DFT results

Formula & Space group & Case & Theory & Remark & Result \\
\hline
Co6NiPd & #25 & - & HSE06 & - & calculated band gap 0.00 eV \\
La3ZnO6 & Cmc21 & - & r2SCAN & - & lattice constant a 9.451 Å; lattice constant b 11.80 Å; lattice constant c 5.682 Å \\
monoclinic HfO2 & P21/c & (110) surface, 3.6 Å film & r2SCAN & - & ionization energy 6.80 eV \\
YCuSTe & P21/c & (100) surface, 12.4 Å film & vdW-DF & - & calculated smallest direct gap 0.655 eV \\
BaMg2MnSe4 & #11 & neutral Ba vacancy defect (Vac(Ba)), 32-atom supercell & HSE06 & doubtful: the moment doesn't fit the electron count, so bands are partly filled on this k-mesh & calculated widest gap near the Fermi level 2.003 eV; calculated gap between filled and empty levels 0.000 eV; net spin moment of the cell 1.5 μB; largest spin moment on one atom 4.327 μB \\
Ba2AuS2Br & #166 & - & LDA & - & mean electron mass 0.59 m_e \\
ZnHfN2(11-20) surface & #156 & film 8.1 angstroms in thickness & HSE06 & - & electron affinity 1.84 eV \\
TiAuAl & - & (11-20)-cut slab, ca. 11 Å thick, outermost aluminum exchanged for tin & r2SCAN & doubtful & net moment 0.06 μB/atom \\